Simulation summary

| formula | case | functional | remark | result |
|---|---|---|---|---|
| near-interface N dangling bond back-bonded to two Si for Si3N4 on polar Al0.25Ga0.75N faces | 4.8 Å into the amorphous Si3N4 from interface 2, the N face, (000-1), of Al0.25Ga0.75N against Si3N4, total charge 0, reaction: N• + H2 → N-H + H | r2SCAN+rVV10 | one path at one site in one model; not checked against measurements | energy barrier from the initial state to the transition state 0.06 eV; energy of the transition state relative to the final state 0.42 eV; reaction energy ΔEr (EFS − EIS) -0.36 eV |
| a Si dangling bond (backed by two Si and one O) near the interface of HfO2/SiO2 on Si(001) | 0.6 Å into the Si from interface 1, the upper (001) face of Si against SiO2, total charge 0, reaction: Si-H + NH3 → Si-NH2 + H2 | RPBE | one path at one site in one model; an end point may not be fully relaxed; not checked against measurements | energy barrier from the initial state to the transition state 1.12 eV; energy of the transition state relative to the final state 1.20 eV; reaction energy ΔEr (EFS − EIS) -0.08 eV |
| vacant O site near the interface of (001)-oriented monoclinic HfO2 on amorphous SiO2 | 6.0 Å into the amorphous SiO2 from interface 1, total charge 0, reaction: Si-Si + a free H atom → Si• + H-Si, or a bridge of H | r2SCAN | one path at one site in one model; not checked against measurements | energy barrier from the initial state to the transition state 0.04 eV; energy of the transition state relative to the final state 0.75 eV; reaction energy ΔEr (EFS − EIS) -0.71 eV |
| •Si≡N3 defect near the interface of Si3N4 on polar-face GaN | 5.1 Å into the amorphous Si3N4 from interface 2, the N face, (000-1), of GaN against Si3N4, total charge 0, reaction: Si• + NH3 → Si-NH2 + H | RPBE | one path at one site in one model; the bonds that change differ from those named; the released atom ends up bonded, not free; a carrier stays in the bands, so the reacting atoms have another charge; not checked against measurements | energy barrier from the initial state to the transition state 0.60 eV; energy of the transition state relative to the final state 0.58 eV; reaction energy ΔEr (EFS − EIS) 0.02 eV |
| SiO2 layer on Si0.75Ge0.25(001) strained to match silicon in-plane | Si dangling bond (backed by two Si and one Ge, a model of the Pb1 centre) near the interface, 1.0 Å into the Si0.75Ge0.25 from interface 1, total charge 0, reaction: Si• + HCl → Si-Cl + H | RPBE | one path at one site in one model; a route with other bond changes is lower; not checked against measurements | energy barrier from the initial state to the transition state 1.76 eV; energy of the transition state relative to the final state 0.28 eV |
| regular Al-O bond near the interface of Al2O3 on As-terminated In0.5Ga0.5As(001) | 1.0 Å into the amorphous Al2O3 from interface 1, the upper As-terminated (001) face of In0.5Ga0.5As against Al2O3, total charge 0, reaction: Al-O + H2O → Al-OH + H-O | RPBE | one path at one site in one model; the bonds that change differ from those named; the reactants have a lower arrangement; not checked against measurements | energy barrier from the initial state to the transition state 0.89 eV; reaction energy ΔEr (EFS − EIS) -1.58 eV |
| a Si dangling bond (backed by two C and one N) near the interface of nitrided SiO2 on 4H-SiC(11-20) | 0.6 Å into the 4H-SiC from interface 1, total charge 0, reaction: Si-H → bare Si + H in a nearby bond | r2SCAN | one path at one site in one model; the bonds that change differ from those named; the same calculation in HSE06 missed its lab check | energy barrier from the initial state to the transition state 3.16 eV; energy of the transition state relative to the final state 0.52 eV; reaction energy ΔEr (EFS − EIS) 2.64 eV |
| regular O site near the interface between amorphous In3GaZn2O8 and amorphous Al2O3 on top of it | 2.3 Å into the amorphous In3GaZn2O8 from interface 1, total charge +1, reaction: O-H → H on another O, sought towards the channel's middle | HISS | one path at one site in one model; an end point may not be fully relaxed; the reactants have a lower arrangement; not checked against measurements | energy barrier from the initial state to the transition state 0.21 eV; reaction energy ΔEr (EFS − EIS) -0.73 eV |
| a Si dangling bond (backed by two O and one Si) near the interface of SiO2 on Si(110) | 1.4 Å into the amorphous SiO2 from interface 1, total charge 0, reaction: Si• + HCl → Si-Cl + H | HISS | one path at one site in one model; not checked against measurements | energy barrier from the initial state to the transition state 0.79 eV; energy of the transition state relative to the final state 0.91 eV; reaction energy ΔEr (EFS − EIS) -0.12 eV |
| O vacancy in the vicinity of the a-InGa3Zn2O8/a-HfO2 interface | 6.3 Å into the amorphous InGa3Zn2O8 from interface 2, total charge +2, reaction: H in the O vacancy + H on a nearby anion → the vacancy + H2 | HISS | one path at one site in one model; an end point may not be fully relaxed; may include a change elsewhere in the stack; not checked against measurements | energy barrier from the initial state to the transition state 2.53 eV; energy of the transition state relative to the final state 0.27 eV; reaction energy ΔEr (EFS − EIS) 2.26 eV |
| DB_Si (Ge2Si back-bond configuration) near the Si0.75Ge0.25(001)/SiO2/HfO2 interface (Si0.75Ge0.25 at the in-plane lattice constant of Si) | 0.6 Å into the Si0.75Ge0.25 from interface 4, the lower (001) face of Si0.75Ge0.25 against SiO2, total charge 0, reaction: Si-H → bare Si + H on a nearby anion | HISS | one path at one site in one model; the same calculation in HSE06 missed its lab check | energy barrier from the initial state to the transition state 2.48 eV |
| a regular Si-Si bond near the interface of SiO2 on Si0.5Ge0.5(001) strained to Si | 1.6 Å into the Si0.5Ge0.5 from interface 1, total charge +1, reaction: Si-H-Si → Si-Si + H on a nearby anion | HISS | one path at one site in one model; not checked against measurements | energy barrier from the initial state to the transition state 1.77 eV |
| regular Si-Ge bond near the interface of SiO2 on Ge(001) | 0.2 Å into the amorphous SiO2 from interface 2, total charge 0, reaction: Si-Ge + H2 → Si-H + H-Ge | HSE06 | one path at one site in one model; the reactants have a lower arrangement; not checked against measurements | energy barrier from the initial state to the transition state 2.14 eV; reaction energy ΔEr (EFS − EIS) 0.83 eV |
| near-interface regular Al–O bond, a-Al2O3 on a-InGaZn4O7 | 1.3 Å into the amorphous Al2O3 from interface 2, total charge 0, reaction: among the atoms of Al-O + HF, a step that breaks Ga-O, In-O, Zn-F, Zn-O, O-Al, O-H, Al-O and Al-O and forms In-O, Zn-O, O-Al, O-H, O-Al, Al-O, Al-F and Al-F | r2SCAN+rVV10 | one path at one site in one model; a more direct path may be much lower; more than one step, with one saddle converged; not checked against measurements | energy barrier from the initial state to the transition state 1.77 eV; energy of the transition state relative to the final state 1.38 eV |
| a Si dangling bond (backed by three C) near the interface of Al2O3 on 4H-SiC(0001) | 0.8 Å into the 4H-SiC from interface 1, the Si face, (0001), of 4H-SiC against Al2O3, total charge 0, reaction: Si• + H2O → Si-OH + H | RPBE | one path at one site in one model; an end point may not be fully relaxed; more than one step, with one saddle converged; not checked against measurements | energy barrier from the initial state to the transition state 0.03 eV |
| O vacancy in the vicinity of the a-In2O3/a-HfO2 interface | 0.5 Å into the amorphous In2O3 from interface 2, total charge +1, reaction: H in the O vacancy → the vacancy + H on a nearby anion | HSE06 | one path at one site in one model; an end point may not be fully relaxed; may include a change elsewhere in the stack; not checked against measurements | energy barrier from the initial state to the transition state 1.01 eV |
| a regular O atom near the interface of amorphous HfO2 on amorphous In3GaZn2O8 | 0.7 Å into the amorphous In3GaZn2O8 from interface 2, total charge +1, reaction: O-H → H on another O, sought towards the channel's middle | r2SCAN | one path at one site in one model; not checked against measurements | energy barrier from the initial state to the transition state 0.24 eV |
| near-interface O vacancy in GeO2/Ge(001) | 5.1 Å into the amorphous GeO2 from interface 2, total charge 0, reaction: Ge-Ge + H2 → Ge-H + H-Ge | RPBE | one path at one site in one model; may include a change elsewhere in the stack; not checked against measurements | energy barrier from the initial state to the transition state 1.48 eV; energy of the transition state relative to the final state 2.10 eV; reaction energy ΔEr (EFS − EIS) -0.62 eV |
| a regular In-O bond near the interface of amorphous SiO2 on amorphous InGaZnO4 (model 2) | 0.4 Å into the amorphous SiO2 from interface 1, total charge 0, reaction: In-O + HF → In-F + H-O | RPBE | one path at one site in one model; the bonds that change differ from those named; no saddle lies above both ends; not checked against measurements | energy barrier from the initial state to the transition state 1.22 eV |
| Si4O5N2/Si(001) | Si dangling bond (backed by three Si, a centre of the Pb family) near the interface, 0.9 Å into the Si from interface 1, total charge 0, reaction: Si-H → bare Si + H in a nearby bond | RPBE | one path at one site in one model; the same calculation in HSE06 missed its lab check | energy barrier from the initial state to the transition state 2.34 eV; energy of the transition state relative to the final state 0.47 eV; reaction energy ΔEr (EFS − EIS) 1.87 eV |
| O-vacancy defect near the Hf0.5Zr0.5O2(100) (orthorhombic)/SiO2 (amorphous) interface | 1.8 Å into the amorphous SiO2 from interface 1, total charge 0, reaction: Si-Si + H2 → Si-H + H-Si | r2SCAN+rVV10 | one path at one site in one model; not checked against measurements | energy barrier from the initial state to the transition state 2.35 eV |
| a regular Ga-O bond near the interface of amorphous SiO2 on β-Ga2O3(-201) | 0.0 Å into the β-Ga2O3 from interface 1, total charge 0, reaction: Ga-O + H2 → Ga-H + H-O | HSE06 | one path at one site in one model; the bonds that change differ from those named; not checked against measurements | energy barrier from the initial state to the transition state 0.04 eV; energy of the transition state relative to the final state 1.05 eV; reaction energy ΔEr (EFS − EIS) -1.00 eV |
| regular Si-O bond near the interface of Al2O3 on Si(001) | 0.0 Å into the Si from interface 1, the upper (001) face of Si against Al2O3, total charge 0, reaction: Si-O + H2O → Si-OH + H-O | RPBE | one path at one site in one model; the bonds that change differ from those named; not checked against measurements | energy barrier from the initial state to the transition state 2.08 eV; energy of the transition state relative to the final state 0.76 eV; reaction energy ΔEr (EFS − EIS) 1.32 eV |
| an N dangling bond (backed by three Ga) near the interface of Al2O3 on GaN(0001) | 1.1 Å into the GaN from interface 2, the N face, (000-1), of GaN against Al2O3, total charge 0, reaction: N• + H2 → N-H + H | r2SCAN+rVV10 | one path at one site in one model; the start was held apart, and is no minimum; the released atom ends up bonded, not free; a doubtful saddle; no saddle lies above both ends; not checked against measurements | energy barrier from the initial state to the transition state 0.00 eV |
| an O vacancy near the interface of amorphous Al2O3 on amorphous InGa3Zn2O8 | 5.1 Å into the amorphous Al2O3 from interface 2, total charge 0, reaction: the O vacancy + H2 → 2 H on its cations | HSE06 | one path at one site in one model; the reactants have a lower arrangement; not checked against measurements | energy barrier from the initial state to the transition state 0.81 eV; reaction energy ΔEr (EFS − EIS) -1.01 eV |
| regular Si-Si bond near the interface of SiO2 on relaxed Si0.25Ge0.75(001) | 0.7 Å into the Si0.25Ge0.75 from interface 2, total charge 0, reaction: Si-Si + H2 → Si-H + H-Si | r2SCAN | one path at one site in one model; a route with other bond changes is lower; not checked against measurements | energy barrier from the initial state to the transition state 1.57 eV; energy of the transition state relative to the final state 1.96 eV |
| O monovacancy close to the am-Al2O3/beta-Ga2O3(-201) heterointerface | 1.1 Å into the β-Ga2O3 from interface 1, total charge 0, reaction: the O vacancy + H2 → 2 H on its cations | r2SCAN | one path at one site in one model; not checked against measurements | energy barrier from the initial state to the transition state 0.24 eV; energy of the transition state relative to the final state 1.31 eV; reaction energy ΔEr (EFS − EIS) -1.08 eV |
| a regular Zn-O bond near the interface of amorphous HfO2 on amorphous InGaZn4O7 | 0.2 Å into the amorphous HfO2 from interface 1, total charge 0, reaction: among the atoms of Zn-O + H2O, a step that breaks O-Hf and O-H and forms Ga-O, Zn-O, Zn-O, O-Hf and O-H | r2SCAN+rVV10 | one path at one site in one model; a more direct path may be much lower; not checked against measurements | energy barrier from the initial state to the transition state 0.73 eV |
| N dangling bond (back-bonded to two Ga and one Al) near the Al2O3/Al0.25Ga0.75N(0001) interface | 1.1 Å into the Al0.25Ga0.75N from interface 2, the N face, (000-1), of Al0.25Ga0.75N against Al2O3, total charge 0, reaction: N• + H2 → N-H + H | HSE06 | one path at one site in one model; the start was held apart, and is no minimum; a doubtful saddle; no saddle lies above both ends; not checked against measurements | energy barrier from the initial state to the transition state 0.00 eV |
| a Si dangling bond (backed by two Si and one O) near the interface of HfO2 on Si(001) | 0.4 Å into the Si from interface 1, the upper (001) face of Si against HfO2, total charge 0, reaction: Si• + H2O → Si-OH + H | HISS | one path at one site in one model; the released atom ends up bonded, not free; an end point may not be fully relaxed; more than one step, with one saddle converged; the path dips below its start; not checked against measurements | energy barrier from the initial state to the transition state 0.69 eV |